Computed values

- NdCuTe2 (P21/c): r2SCAN+rVV10 V/N 26.8 Å3/atom
- SrLa<sub>2</sub>Al<sub>2</sub>TiO<sub>9</sub> (#158): r2SCAN V/N 11.2 Å3/atom
- InAl4Sb4As (R3m), interstitial H: the study of a defect (r2SCAN+rVV10, against HSE06's band edges) formation energy of the defect with the Fermi level at mid-gap, under growth conditions that favour it 1.84 eV
- Hf<sub>3</sub>Cu<sub>4</sub>Sn<sub>4</sub> (#215), elements: metals: r2SCAN minimum site-exchange energy of two unlike atoms 1.59 eV
- CuGe<sub>3</sub>Se<sub>4</sub> (#166): r2SCAN+rVV10 magnetization M 0.00 μB per atom
- LiFeVO<sub>4</sub> (#95): r2SCAN+U elastic shear modulus 61 GPa, Young modulus 162 GPa
- As<sub>2</sub>S<sub>3</sub> (arsenic trisulfide) (#199): r2SCAN+rVV10, without spin-orbit coupling, at 300 K electron density-of-states effective mass 3.05 m_0, hole DOS mass 8.06 m_0
- Zr<sub>2</sub>Cd<sub>3</sub> (#166): PBEsol elastic shear modulus 27 GPa, Young modulus 73 GPa
- NaTa7Ge7Sb7 (P4/nmm): r2SCAN+rVV10 magnetization M 0.00 μB per atom
- Ti<sub>4</sub>Ta<sub>2</sub>Ga<sub>3</sub>C<sub>4</sub> (#187): r2SCAN magnetization M 0.00 μB per atom
- BaCu<sub>2</sub>GeSe<sub>2</sub>S<sub>2</sub> (#40): r2SCAN elastic shear modulus 25 GPa, Young modulus 65 GPa
- ZnZr<sub>4</sub>N<sub>5</sub> (#10): r2SCAN magnetization M 0.00 μB per atom
- VW (#227): PBEsol incompressibility 259 GPa
- Zr3Pd3CdAs2 (Imm2), neutral Pd vacancy: r2SCAN+rVV10 change in net spin moment caused by a single vacancy 0.00 μ_B
- BaWS4 (I41/a): HSE06 calculated energy gap 2.31 eV
- Hf2TaW3 (P-3m1): r2SCAN elastic shear modulus 67 GPa, Young modulus 181 GPa
- BiMo2O7 (P2/c): r2SCAN magnetization M 0.00 μB per atom
- NbSCl (P63mc): the study of doping limits (r2SCAN+rVV10, against HSE06's band edges) p-type Fermi level limit above E<sub>v</sub> -0.44 eV, upper limit of the Fermi level under n-type doping, measured down from the CBM 0.56 eV
- monoclinic Mo<sub>9</sub>O<sub>26</sub>(010) (#13): r2SCAN+U adsorption energy E<sub>ads</sub> of H<sub>2</sub>O on a surface metal or metalloid cation -0.78 eV, adsorption energy E<sub>ads</sub> of CO on a surface metal or metalloid cation -0.34 eV, adsorption energy difference (CO minus H<sub>2</sub>O) at a metal or metalloid cation site 0.44 eV
- Y2Sc6Hf3S9 (Cm): r2SCAN formation energy -1.77 eV per atom
- Ag2Ru2O7 (Fd-3m), neutral O vacancy: r2SCAN+U change in net spin moment caused by a single vacancy 2.62 μ_B
- HgSiS<sub>3</sub> (#62): r2SCAN V/N 24.8 Å3/atom
- B1 zinc oxide: r2SCANh magnetization M 0.00 μB per atom [lab value: ZnO (P63mc): saturation moment per atom = 0.0045 μB (298 K, defect-induced magnetism, 480 nm thick film, maximum versus thickness; bulk is diamagnetic, SQUID magnetometry)]
- GaOF (Pmmn): r2SCAN+rVV10 incompressibility 81 GPa